Q: What does RPBE//rev-vdW-DF2 give for splitting of CHCHCCHCH* into co-products CHCHCCH* and CH* on the (100) face of iridium (remark: not checked against measurements)?
A: The energy change of the surface reaction, each species adsorbed on its own is -0.14 eV.

Task: estimate the optB88-vdW//rev-vdW-DF2 result for ZrF2* → ZrF* + F* on Si-terminated ZrSi2(021) (c < a < b) (remark: this method puts whole depositions too far uphill).
Answer: energy change of the surface reaction, each species adsorbed on its own 0.26 eV

Task: estimate the RPBE//r2SCAN+rVV10 result for the reaction H2O(g) → OH* + H* (dissociative adsorption; OH goes to the In adatom and H to the N rest atom) at an adatom and the nearest rest atom (bare In and bare N) on clean InN(000-1)-2×2 with In adatoms (1.30 nm² cell) (remark: not checked against measurements).
Answer: reaction energy relative to the separated reactants -2.29 eV

Q: What does optB88-vdW//rev-vdW-DF2 give for the elementary step HCOOH* → HCOO* + H* on C6H6-covered Mo(321) with 1.2 preadsorbed C6H6 per nm² (supercell area of 1.67 nm²) (remark: not checked against measurements)?
A: The energy change of the surface reaction, each species adsorbed on its own is -1.54 eV.